Crystal & Space group & Case & Theory & Atomic volume [A^3/atom] \\
\hline
Hf2AsP & R3m & - & MACE-MPA-0 (machine-learned potential) & 18.8 \\
V-Cr compound V$_{4}$Cr & R$\bar{3}$m & - & vdW-DF3-opt1 & 12.6 \\
SnGe$_{8}$Pb$_{3}$ & Pmm2 & - & LDA & 27.6 \\
AlIn$_{3}$NP$_{2}$As & Pm & - & PBEsol & 21.4 \\
Rb$_{2}$Cu$_{2}$HfS$_{4}$ (rubidium copper hafnium sulfide) & C222 & - & HSE06 & 25.0 \\
chalcopyrite ZnSnN2 & I-42d & - & AM05 & 13.6 \\
BeZn$_{2}$Se$_{3}$ (beryllium zinc selenide) & P3m1 & at 1 GPa & CHGNet 0.3.0 (machine-learned potential) & 21.0 \\
RbMgBi & P4/nmm & - & TPSS & 37.0 \\